DFT results

Calculations on (NO2)BrF6 (R-3) with r2SCAN+D4 yield a formation enthalpy of -0.80 eV/atom.
As measured, ZrO2 (cubic, Fm-3m) has a thermal conductivity of 2 W/(m K) (ceramic). With Boltzmann equation in PBEsol, we obtain for polar orthorhombic ZrO₂ (temperature: 300) a mean κL at room temperature (BTE, PBEsol) of 9.19 W/m-K.
Calculations on C3 Co1 N3 Ra3 (P6₃/m) with r²SCAN yield a theoretical band-gap energy of 0.67 eV.
With r2SCAN+rVV10 with independent particles and HSE06's gap, at 589 nm, we obtain for Be4SbI5 (Pmm2) a refractive-index anisotropy Δn at 589 nm (when below the direct energy gap) of 0.031 and a n at 589 nm (for ħω < direct Eg) of 2.40.
Calculations on I1 Sb3 Zr5 (P6₃/mcm) with r2SCAN+rVV10 yield a density ρ of 7.77 g/cm^3, a decomposition energy (negative if stable) of 255 meV/atom, a cohesive energy Ec of 5.04 eV/atom and a total DOS at the Fermi energy of 0.49 per eV per atom.
Calculations on Zr2HS3Br3 (Cm) with r2SCAN+rVV10 yield a formation enthalpy of -1.43 eV/atom.
With r²SCAN, we obtain for Ca1 Ge1 Ni1 (P4/nmm) a theoretical band-gap energy of 0.00 eV.
With PBEsol, we obtain for Ru1 Si3 Y1 (I4mm) a mean linear thermal expansion coefficient at room temperature (full QHA, PBEsol) of 9.5 ppm/K and a PBEsol percentage of the other modes' thermal expansion cancelled at room temperature by phonons that stiffen on expansion of 1 %.
With r2SCAN+rVV10, we obtain for MoO3 (Ima2) a lowest optic-mode frequency ω_opt,min of -32 cm-1 and a highest phonon frequency at Γ with the non-analytical term correction of 1028 cm-1.
Calculations on KPd2Se3 (R-3m) with r2SCAN+rVV10 yield a magnetization M of 0.00 μB/atom.
Calculations on As1 Ge1 I1 Te2 (P3m1) with HSE06 yield a theoretical band-gap energy of 0.90 eV.
Calculations on H6 Lu1 Sr1 Tc1 (P6₃mc) with HSE06 yield a theoretical band-gap energy of 3.39 eV.